DFT results

Q: What does SevenNet-0 (machine-learned potential) give for Hf3Ta9In10 (space group C2/m)?
A: The K0 is 123 GPa.